First-principles data

rev-vdW-DF2 run on NbReS₂Se₂ (Cm) finished: hole effective mass (harmonic mean over directions) = 0.840 m_0
r2SCAN+D3(BJ) run on PbHgTe₂ (R3m) finished: hole effective mass (harmonic mean over directions) = 0.351 m_0
RPBE run on GeSi4 (R3m), +2% biaxial strain in the (10-10) plane finished: hole effective mass (harmonic mean over directions) = 0.185 m_0
DFT-PBEsol run on CuZn₂ScS₄ (I4̄2m) finished: hole effective mass (harmonic mean over directions) = 1.063 m_0
GFN1-xTB (tight binding) run on ZrTi₃O₈ (C222) (remark: doubtful) finished: hole effective mass (harmonic mean over directions) = 3.548 m_0
DFT (r2SCAN) run on BaCa₃Al₂Nb₂O₁₂ (I4mm) (remark: doubtful) finished: hole effective mass (harmonic mean over directions) = 1.393 m_0
PW91 run on HfZr3O8 (P-4m2), +1.6% biaxial strain in the (001) plane, other dimensions held (remark: doubtful) finished: hole effective mass (harmonic mean over directions) = 1.450 m_0
GFN1-xTB (tight binding) run on SnSi₄Ge₅ (I4̄m2) (remark: doubtful: the gap is so narrow that the bands may be inverted) finished: hole effective mass (harmonic mean over directions) = 0.147 m_0